Computed values

* cubic boron arsenide (space group F-43m): r²SCAN+D3 transverse optical phonon frequency at the Γ point 707 cm^-1 [experiment: zone-centre TO phonon = 704 cm⁻¹ (zincblende, 11B-dominated mode in natural-isotope BAs, no LO-TO splitting observed, Raman spectroscopy)]
* rubidium iron molybdate (space group P-3m1): DFT (PBE) (remark: the highest polar mode's) transverse optical phonon frequency at the Γ point 926 cm^-1
* c-silicon: r²SCAN0 transverse optical phonon frequency at the Γ point 537 cm^-1, ω_LO(Γ) 537 cm^-1 [experiment: zone-centre TO phonon = 520 cm⁻¹ (diamond, degenerate with LO, Raman), zone-centre LO phonon = 519.2 cm⁻¹ (diamond)]
* diamond-cubic Ge (space group Fd-3m): r²SCAN+rVV10 transverse optical phonon frequency at the Γ point 299 cm^-1, ω_LO(Γ) 299 cm^-1 [experiment: zone-centre TO phonon = 303 cm⁻¹ (300 K), zone-centre LO phonon = 9.02 THz (diamond)]
* zinc blende gallium nitride (space group F-43m): MS2 transverse optical phonon frequency at the Γ point 550 cm^-1 [experiment: zone-centre TO phonon = 558 cm⁻¹ (zincblende, 300 K, Raman scattering)]
* rock-salt CaSe (space group Fm-3m): HSEsol transverse optical phonon frequency at the Γ point 185 cm^-1 [experiment: zone-centre TO phonon = 168 cm⁻¹]
* CaWO4 (space group I41/a): r²SCANh (remark: the highest polar mode's) transverse optical phonon frequency at the Γ point 805 cm^-1
* sodium nitrite (space group Imm2): DFT-LDA (remark: the highest polar mode's) transverse optical phonon frequency at the Γ point 1368 cm^-1
* rubidium hexafluorozirconate (space group P-3m1): PBE+D3 (remark: the highest polar mode's) transverse optical phonon frequency at the Γ point 481 cm^-1
* perovskite potassium tantalate: r2SCAN meta-GGA (remark: the highest polar mode's) transverse optical phonon frequency at the Γ point 530 cm^-1